Calculated properties

With r2SCAN, we obtain for the (010) face of Ag2CrO4 (silver(I) chromate) (space group Pnma) (spin-paired calculation) a surface formation energy of 0.38 J m⁻².
Calculations on the (101) ScCoSi surface (space group Pnma) with RPBE yield a RPBE-calculated nitrogen adsorption energy ΔE_N* of -0.86 eV.
Calculations on La7IrO12 (space group R-3) with HSE06 yield a formation energy per atom of -3.21 eV/atom.
With the study of adsorption in HSE06+D4 (starting from r2SCAN+rVV10's structures), we obtain for the (0001) TlPrS2 surface (space group R-3m) a HSE06-D4 adsorption energy of CO of -0.28 eV.
With r2SCAN, we obtain for the (010) La2BC surface (space group Cmcm) a surface formation energy of 0.41 J m⁻².
With r2SCAN, we obtain for the (010) ThSiSeS3 surface (space group C2) a surface formation energy of 0.29 J m⁻².
Calculations on the (100) surface of La2Zr4Al3C3 (space group C2/m) with r2SCAN yield a surface formation energy of 1.60 J m⁻².
Calculations on LiNbO3-type PbZnO3 (space group R3c) with HSE06 yield a formation energy per atom of -1.03 eV/atom.